Calculated properties

the dissociation of adsorbed SiH2I2 into adsorbed SiH2I and adsorbed I on the Si-terminated (111) surface of CoSi2 precovered with 3.4 ethylcyclopentadienyl (EtCp) per nm² (slab cell with a surface area of 1.49 nm²) was studied in harmonic transition-state theory on r2SCAN+rVV10//rev-vdW-DF2 (remark: the same calculation in rev-vdW-DF2 missed its lab check on clean surfaces' barriers; the layer has a lower arrangement that the search missed; a lower path may have been missed; no saddle, and the path may rise further), where its base-10 logarithm of the forward reaction rate constant in s⁻¹ at 200 °C equals -9.5, its base-10 logarithm of the forward reaction rate constant in s⁻¹ at 300 °C equals -5.3, its base-10 logarithm of the forward reaction rate constant in s⁻¹ at 400 °C equals -2.4 and its log10(reaction probability per collision from the gas) at 300 °C, site blocking by the layer ignored equals -18.3.